Simulation summary

## hexagonal CInScTa (space group P6<sub>3</sub>mc, hexagonal), (0001) plane strained biaxially by -0.8%
PBE results
average DOS within approximately ±0.2 eV of the Fermi level: 0.285 states/eV per atom

## orthorhombic La<sub>3</sub>Pb<sub>7</sub> (space group Cmmm, orthorhombic)
PBE+D3(BJ) results
average DOS within approximately ±0.2 eV of the Fermi level: 0.567 states/eV per atom

## hexagonal NbP (space group P-6m2, hexagonal), (0001) plane strained biaxially by +0.75%
PBEsol results
average DOS within approximately ±0.2 eV of the Fermi level: 0.273 states/eV per atom
average v<sub>F</sub>: 3.213 10⁵ m/s
strain energy E<sub>s</sub>: 1.508 meV atom⁻¹
average in-plane normal stress (+ tensile, − compressive): 2.091 GPa

## hexagonal Ga<sub>2</sub>NiO<sub>6</sub>Sn (space group P-6m2, hexagonal)
PBE+U results
average DOS within approximately ±0.2 eV of the Fermi level: 0.125 states/eV per atom

## AlBNSb (space group Pmm2)
PBEsol results
average DOS within approximately ±0.2 eV of the Fermi level: 0.264 states/eV per atom
average v<sub>F</sub>: 6.933 10⁵ m/s

## rhombohedral C<sub>3</sub>Ti<sub>4</sub> (space group R-3m, rhombohedral), in the unit cell of Al<sub>4</sub>C<sub>3</sub>
PBEsol results
average DOS within approximately ±0.2 eV of the Fermi level: 0.693 states/eV per atom

## PdPtSn2 (space group Pmn21), +3% shear strain between [010] and [100]
PBEsol results
average DOS within approximately ±0.2 eV of the Fermi level: 0.250 states/eV per atom
strain energy E<sub>s</sub>: 4.347 meV atom⁻¹
σ<sub>shear</sub>: 2.411 GPa

## Ru2GeSi (space group P4/mmm), -1% biaxial strain in the (110) plane
revTPSS results
average DOS within approximately ±0.2 eV of the Fermi level: 0.158 states/eV per atom

## rock-salt NTi
LDA results
average DOS within approximately ±0.2 eV of the Fermi level: 0.391 states/eV per atom
average v<sub>F</sub>: 7.486 10⁵ m/s

## rhombohedral C<sub>2</sub>GeSn (space group R3m, rhombohedral)
revPBE results
average DOS within approximately ±0.2 eV of the Fermi level: 0.061 states/eV per atom

## tetragonal Ca<sub>3</sub>Hg<sub>2</sub> (space group P4/mbm, tetragonal), (110) plane strained biaxially by -0.75%
PBE results
remark: doubtful
average DOS within approximately ±0.2 eV of the Fermi level: 0.817 states/eV per atom

## tetragonal AuMg<sub>2</sub>Ni (space group P4/mmm, tetragonal), (110) plane strained biaxially by +1%
r2SCAN results
average DOS within approximately ±0.2 eV of the Fermi level: 0.460 states/eV per atom
average v<sub>F</sub>: 6.885 10⁵ m/s

## Cu3Bi3Sn2 (space group P4mm), on the lattice of Cu3In3Sn2
r2SCAN results
remark: doubtful
average DOS within approximately ±0.2 eV of the Fermi level: 0.447 states/eV per atom

## orthorhombic AsNbPTa (space group Pmm2, orthorhombic), (001) plane strained biaxially by -0.75%
revTPSS results
remark: doubtful
average DOS within approximately ±0.2 eV of the Fermi level: 0.114 states/eV per atom

## monoclinic COTe<sub>3</sub> (space group Cm, monoclinic)
PBE results
average DOS within approximately ±0.2 eV of the Fermi level: 0.313 states/eV per atom

## tetragonal CuO (space group P4<sub>2</sub>/mmc, tetragonal)
LAK results
average DOS within approximately ±0.2 eV of the Fermi level: 0.540 states/eV per atom
average v<sub>F</sub>: 3.020 10⁵ m/s